Simulation summary

LDA predicts that NbAu intermetallic in P4/mmm, tetragonal has a cell volume per atom of 16.6 A^3/atom.
r²SCAN predicts that In6PSb5 in Pmm2 has a crystallographic density Dx of 5.491 g/cm3, an average nearest-neighbor distance of 2.746 angstrom, a cell length a of 4.557 angstrom, a b of 13.72 angstrom, a lattice constant c of 6.429 angstrom and an average nearest-neighbor distance at the 4-coordinate P site of 2.623 angstrom.
r²SCAN predicts that Ti8Ru3Ag intermetallic in P4/mmm, tetragonal has an incompressibility of 154 GPa.
PBEsol predicts that Cs2BaZn2S4 (cesium barium zinc sulfide) in C2/m, monoclinic has a Debye temperature from elastic wave velocities of 197.5 K.
PBEsol gives V4Fe2NiPtSn4 in I-4 (remark: without LO-TO splitting) a maximum zone-center phonon frequency (no LO-TO splitting) of 286 cm-1.
r²SCAN predicts that Lu4CO3 in Cmmm, orthorhombic ((001) biaxial strain, ε = -1.5%) has a longest O–X distance (X = first-shell neighbor) of 2.399 angstrom and a (001) out-of-plane strain of 0.869 %.
GAM predicts that Fe5CoNi intermetallic in Cm, monoclinic (biaxially strained by -4.5% in the (100) plane, cell otherwise fixed) has a density of states within about 0.2 eV of the Fermi energy of 0.777 states/eV per atom, a spin polarization near the Fermi level of -66.88 %, a largest atomic spin magnetic moment of 2.805 μ_B, an E_strained − E_unstrained of 66.43 meV atom⁻¹ and a ⟨σ∥⟩ (tension positive) of -21.04 GPa.
PBEsol gives Li3TeS3F in R3m, rhombohedral a cell volume per atom of 20.2 A^3/atom.
r²SCAN gives Ba5In in P4/mmm (+1% uniaxial strain along [100]) a density of states within about 0.2 eV of the Fermi energy of 1.437 states/eV per atom, an E_strained − E_unstrained of 0.253 meV atom⁻¹ and a tension-positive uniaxial stress of 0.195 GPa.
PET-MAD-S 1.6 (machine-learned potential) gives Ga5AlAs2Sb4 in C2 (remark: without LO-TO splitting) a maximum zone-center phonon frequency (no LO-TO splitting) of 335 cm-1.
r²SCAN predicts that Pb3CdSSe3 in P4mm, tetragonal ((001) biaxial strain, ε = -1%) has a cell length a of 4.225 angstrom, a lattice constant c of 12.05 angstrom, a crystallographic density Dx of 7.740 g/cm3, a longest Cd–X distance (X = first-shell neighbor) of 2.989 angstrom and a (001) out-of-plane strain of 0.268 %.
PBEsol+SOC gives rutile-type IrO2 (strained +3.38% in shear between [100] and [001]) a density of states within about 0.2 eV of the Fermi energy of 0.464 states/eV per atom.
LDA predicts that A15 V3Ir in Pm-3n (+1.5% shear strain between [110] and [001]) has an E_strained − E_unstrained of 0.975 meV atom⁻¹ and a stress in shear of 1.636 GPa.
r²SCAN predicts that Rh3ReAs4 (rhodium rhenium arsenide) in Pm, monoclinic ((001) biaxial strain, ε = -1%) has a cell length a of 5.628 angstrom, a b of 3.492 angstrom, a lattice constant c of 6.321 angstrom, a crystallographic density Dx of 10.62 g/cm3, an average nearest-neighbor distance of 2.441 angstrom and a minimum distance from Rh to its nearest neighbors of 2.448 angstrom.
r2SCAN+D4 predicts that LaAlP2O6 in R-3m, rhombohedral has a theoretical band-gap energy of 3.25 eV.
HSE06 predicts that Ni2S3 (nickel sulfide) in R-3, rhombohedral (in the Ni2Se3 lattice) has a theoretical band-gap energy of 0.00 eV.
r²SCAN gives CrRh intermetallic in Pmma, orthorhombic a cell length a of 4.150 angstrom, a b of 2.641 angstrom, a lattice constant c of 4.585 angstrom, a crystallographic density Dx of 10.24 g/cm3, an average nearest-neighbor distance of 2.548 angstrom and a minimum distance from Rh to its nearest neighbors of 2.556 angstrom.
PBEsol gives Li3VTe4 in P-43m a cell volume per atom of 33.8 A^3/atom.
rVV10 gives C2H4S2 in Pna2_1, orthorhombic (under 1.5 GPa) a cell volume per atom of 12.1 A^3/atom.
LDA gives YCrFeCoC in Pmmm (-4.5% biaxial strain in the (001) plane) a magnetic moment per atom of 0.00 μ_B/atom.
MACE-MPA-0 (machine-learned potential) predicts that CrFe5Cu2 intermetallic in I4/mmm, tetragonal has a formation energy from the elements of 0.14 eV per atom.
r²SCAN predicts that Ba2SrRuO6 (barium strontium ruthenium oxide) in Fm-3m, cubic has an incompressibility of 114 GPa.
MS2 gives Hf2VSSe5 in P3m1, trigonal a magnetic moment per atom of 0.12 μ_B/atom.
HSE06+D3 predicts that MgV2O2F8 in C2/m has a minimum distance from O to its nearest neighbors of 1.544 angstrom and a longest O–X distance (X = first-shell neighbor) of 1.544 angstrom.
WC gives InGaAl8As4P6 in Pm (-0.75% biaxial strain in the (001) plane) (remark: doubtful) an electron effective mass of 0.32 m0.
r²SCAN predicts that BeZn2Se2Te in P3m1, trigonal ((10-10) biaxial strain, ε = +0.75%) has a cell volume per atom of 23.0 A^3/atom.
Experiment gives unstrained ZnGeP2 (chalcopyrite, I-42d) a band gap of 2.2 eV (0 K, direct). r²SCAN gives chalcopyrite ZnGeP2 in I-42d (-1.5% biaxial strain in the (110) plane) a theoretical band-gap energy of 1.39 eV.
HSE06+D3 gives As2OS2 in C2/m, monoclinic a theoretical direct band gap of 2.234 eV.
SevenNet-l3i5+D3(BJ) (machine-learned potential) gives H5AsCl2 in Imm2, orthorhombic an incompressibility of 10 GPa.
revTPSS gives Fe2In intermetallic in P-3m1, trigonal (in the Fe2Al lattice) a magnetic moment per atom of 1.51 μ_B/atom.
r2SCAN+rVV10 gives β-SnSe a longest Se–X distance (X = first-shell neighbor) of 3.008 angstrom.
PBEsol+SOC predicts that Fe4CoAl2 intermetallic in R-3m, rhombohedral (under 2 GPa) has a density of states within about 0.2 eV of the Fermi energy of 0.864 states/eV per atom, a largest atomic spin magnetic moment of 2.032 μ_B and a maximum absolute site-resolved orbital moment m_orb of 0.044 μ_B.